When an N DB with three Ga back bonds near the Si3N4/GaN interfaces on the polar faces (0.9 Å into the GaN from interface 2, the N face, (000-1), of GaN against Si3N4, total charge 0, reaction: N• + H2 → N-H + H) is calculated with LC-ωPBE (remark: one path at one site in one model; not checked against measurements), the total-energy change from separated reactants to separated products is -0.37 eV.
We ran DFT-HSE06 on germanium dangling bond with two Ge neighbors and one O neighbor, near the interface between Ge(001) and GeO2 (0.9 Å into the Ge from interface 1, total charge 0, reaction: Ge• + H2 → Ge-H + H) (remark: one path at one site in one model; not checked against measurements) and found that its total-energy change from separated reactants to separated products is 1.58 eV.
When a Si dangling bond (backed by three Si, a centre of the Pb family) near the interface of SiO2/Si(110) (0.9 Å into the Si from interface 1, total charge 0, reaction: Si• + H2 → Si-H + H) is calculated with DFT-HSE06 (remark: one path at one site in one model; this method missed its lab check), the total-energy change from separated reactants to separated products is 1.09 eV.
When a Ga dangling bond back-bonded to three N atoms near the HfO2/GaN(0001) interface (0.7 Å into the GaN from interface 1, the Ga face, (0001), of GaN against HfO2, total charge 0, reaction: Ga• + HF → Ga-F + H) is calculated with HISS (remark: one path at one site in one model; not checked against measurements), the total-energy change from separated reactants to separated products is -0.01 eV.